Computed values

According to r2SCAN meta-GGA, the (100) surface of BaH2TeO2F4 [Pmn21] (ending in H over OF, from the bulk band edges) has an ionization energy of 7.25 eV.
According to r2SCAN meta-GGA, Si on Zr's site next to interstitial F in monoclinic ZrO2 [P21/c] (remark: Si_Zr–F_i can rearrange into a lower defect; F_i can rearrange into a lower defect) has a binding energy (positive if they attract) (Si_Zr(0) + F_i(-1) → Si_Zr–F_i(-1)) of 0.65 eV.